Simulation summary

According to r²SCAN, F interstitial in a stack of monoclinic HfO2(001) between two Ti3AlC(001) electrodes (interface 1, 7.6 Å between the defect and the outermost electrode plane, in m-phase HfO2, 7.5·10¹³ cm⁻²) (remark: one site in one model; the defect moves or rebonds away from this site; only one void was searched; not checked against measurements) has a formation energy at the metal gate Fermi level, chemical potential from F2 molecules of -4.36 eV.